With r2SCAN, we obtain for InGaZnO₄ (indium gallium zinc oxide) in #160 (+1% (0001) biaxial strain) a unit-cell parameter a of 3.352 angstrom, a c-axis lattice parameter of 25.56 angstrom, a crystal density of 6.287 g/cm3, a mean distance to the closest neighbouring atom of 1.990 angstrom, a minimum first-shell distance around O of 1.936 angstrom and a longest O–neighbour distance in the first coordination sphere of 2.207 angstrom. Measurements on InGaZnO4 (R-3m) find a density of 6.1 g/cm³ (single crystal, epitaxial film, X-ray reflectivity). With r2SCAN, we obtain for AgIn₃Sb₂Te₂ in #115 (+1% (001) biaxial strain) a unit-cell parameter a of 4.654 angstrom, a c-axis lattice parameter of 12.91 angstrom, a crystal density of 5.648 g/cm3, a mean distance to the closest neighbouring atom of 2.821 angstrom, a minimum first-shell distance around In of 2.834 angstrom and a longest In–neighbour distance in the first coordination sphere of 2.857 angstrom. Calculations on Nb₃Ru₄Cu in #139 (-3.6% (001) biaxial strain) with r2SCAN yield a unit-cell parameter a of 4.263 angstrom, a c-axis lattice parameter of 12.81 angstrom, a crystal density of 10.65 g/cm3, a mean distance to the closest neighbouring atom of 2.621 angstrom, a minimum first-shell distance around Cu of 2.681 angstrom and a longest Cu–neighbour distance in the first coordination sphere of 3.119 angstrom. Calculations on GaSnSb in #164 with r2SCAN yield a unit-cell parameter a of 4.463 angstrom, a c-axis lattice parameter of 10.89 angstrom, a crystal density of 5.486 g/cm3, a mean distance to the closest neighbouring atom of 2.653 angstrom, a minimum first-shell distance around Sb of 2.721 angstrom and a longest Sb–neighbour distance in the first coordination sphere of 2.826 angstrom. With r2SCAN, we obtain for Ga₂Al₃N₅ in #160 (-3.6% (0001) biaxial strain) a unit-cell parameter a of 3.015 angstrom, a c-axis lattice parameter of 38.85 angstrom, a crystal density of 4.730 g/cm3, a mean distance to the closest neighbouring atom of 1.867 angstrom, a minimum first-shell distance around N of 1.855 angstrom and a longest N–neighbour distance in the first coordination sphere of 1.946 angstrom. With r2SCAN, we obtain for InGaAl4P2Sb4 in Cm a unit-cell parameter a of 7.346 angstrom, a b lattice parameter of 12.70 angstrom, a c-axis lattice parameter of 7.346 angstrom, a crystal density of 4.319 g/cm3, a mean distance to the closest neighbouring atom of 2.488 angstrom and a cell angle beta (conventional cell) of 109.2 degrees. Calculations on Cd₅SSe₃Te in #160 (under 2 GPa) with HSE06 yield a unit-cell parameter a of 4.309 angstrom, a c-axis lattice parameter of 52.92 angstrom, a crystal density of 5.613 g/cm3, a mean distance to the closest neighbouring atom of 2.613 angstrom, a minimum first-shell distance around Cd of 2.511 angstrom and a longest Cd–neighbour distance in the first coordination sphere of 2.792 angstrom. Calculations on ScIn₂AlN₄ in #38 (under 8 GPa) with r2SCAN yield a unit-cell parameter a of 3.348 angstrom, a b lattice parameter of 6.802 angstrom, a c-axis lattice parameter of 9.330 angstrom, a crystal density of 5.589 g/cm3, a mean distance to the closest neighbouring atom of 1.978 angstrom and a minimum first-shell distance around Sc of 2.023 angstrom.